compound	space group	method	result
Tl3InCl6	#84	r2SCAN+rVV10	electrons per atom (filled shells, Tl 6s) 1.9; band centre from the valence band top (filled shells, Tl 6s) -2.71 eV; electrons per atom (filled shells, Tl 6p) 0.7; electrons per atom (filled shells, In 5s) 0.8; band centre from the valence band top (filled shells, In 5s) -6.28 eV; electrons per atom (filled shells, In 5p) 1.4
BiPtSe	#156	r2SCAN	electrons per atom (filled shells, Se 4p) 4.4; band centre from the Fermi level (filled shells, Se 4p) -3.41 eV
RbNa2GaO3	#63	r2SCAN	electrons per atom (filled shells, O 2p) 5.2; band centre from the valence band top (filled shells, O 2p) -1.12 eV
K2CoBr6	#166	r2SCAN+U+rVV10	electrons per atom (filled shells, K 3p) 6.0; band centre from the Fermi level (filled shells, K 3p) -12.32 eV; electrons per atom (filled shells, Co 3d) 7.3; band centre from the Fermi level (filled shells, Co 3d) -3.65 eV; electrons per atom (filled shells, Br 4p) 5.4; band centre from the Fermi level (filled shells, Br 4p) -1.72 eV
Pr2Te4O11	#15	r2SCAN	electrons per atom (filled shells, Pr 5d) 1.1; band centre from the valence band top (filled shells, Pr 5d) -3.12 eV; electrons per atom (filled shells, Te 5s) 1.3; band centre from the valence band top (filled shells, Te 5s) -8.06 eV; electrons per atom (filled shells, Te 5p) 1.9; band centre from the valence band top (filled shells, Te 5p) -4.13 eV
BiO2	#52	r2SCAN	electrons per atom (filled shells, Bi 6s) 1.4; band centre from the valence band top (filled shells, Bi 6s) -8.25 eV; electrons per atom (filled shells, Bi 6p) 1.2; band centre from the valence band top (filled shells, Bi 6p) -3.52 eV; electrons per atom (filled shells, O 2p) 5.0; band centre from the valence band top (filled shells, O 2p) -2.05 eV
Cs7Ni4F15	#14	r2SCAN+U	electrons per atom (filled shells, Cs 5p) 5.9; band centre from the valence band top (filled shells, Cs 5p) -5.77 eV; electrons per atom (filled shells, Ni 3d) 8.2; band centre from the valence band top (filled shells, Ni 3d) -1.59 eV; electrons per atom (filled shells, F 2p) 5.8; band centre from the valence band top (filled shells, F 2p) -2.21 eV
MgZrCu2	P63/mmc	r2SCAN	electrons per atom (filled shells, Zr 4d) 3.5; band centre from the Fermi level (filled shells, Zr 4d) -1.89 eV; electrons per atom (filled shells, Cu 3d) 9.7; band centre from the Fermi level (filled shells, Cu 3d) -3.31 eV
Ba2Mg3In5	#115	r2SCAN	electrons per atom (filled shells, Ba 5p) 6.0; band centre from the Fermi level (filled shells, Ba 5p) -13.98 eV; electrons per atom (filled shells, In 5s) 1.3; band centre from the Fermi level (filled shells, In 5s) -5.30 eV; electrons per atom (filled shells, In 5p) 2.6; band centre from the Fermi level (filled shells, In 5p) -2.21 eV
Na6Au7Cd16	Fm-3m	r2SCAN	electrons per atom (filled shells, Au 5d) 9.8; band centre from the Fermi level (filled shells, Au 5d) -4.75 eV; electrons per atom (filled shells, Cd 4d) 10; band centre from the Fermi level (filled shells, Cd 4d) -9.29 eV
GdCu2Si2	#139	r2SCAN	electrons per atom (filled shells, Si 3p) 3.2; band centre from the Fermi level (filled shells, Si 3p) -3.60 eV
Rb4Mg3SnCl12	#229	r2SCAN+rVV10	electrons per atom (filled shells, Rb 4p) 6.0; band centre from the valence band top (filled shells, Rb 4p) -9.91 eV; electrons per atom (filled shells, Sn 5s) 1.9; band centre from the valence band top (filled shells, Sn 5s) -4.19 eV; electrons per atom (filled shells, Sn 5p) 1.4; electrons per atom (filled shells, Cl 3p) 5.7
Ca5FeSi6O18	#2	r2SCAN+U	electrons per atom (filled shells, Fe 3d) 6.2; band centre from the valence band top (filled shells, Fe 3d) -3.17 eV; electrons per atom (filled shells, Si 3p) 0.9; band centre from the valence band top (filled shells, Si 3p) -5.89 eV; electrons per atom (filled shells, O 2p) 5.2; band centre from the valence band top (filled shells, O 2p) -4.13 eV
C7H19Cl2N3OPtS	#9	r2SCAN+rVV10	electrons per atom (filled shells, Cl 3p) 5.5; band centre from the valence band top (filled shells, Cl 3p) -2.14 eV
LuNiSn	#62	r2SCAN	electrons per atom (filled shells, Sn 5s) 1.3; band centre from the Fermi level (filled shells, Sn 5s) -8.08 eV; electrons per atom (filled shells, Sn 5p) 3.1; band centre from the Fermi level (filled shells, Sn 5p) -3.00 eV
Sr3US7	#44	r2SCAN+rVV10	electrons per atom (filled shells, U 6d) 2.4; electrons per atom (filled shells, U 5f) 2.9; band centre from the valence band top (filled shells, U 5f) -0.96 eV; electrons per atom (filled shells, S 3p) 4.7; band centre from the valence band top (filled shells, S 3p) -3.22 eV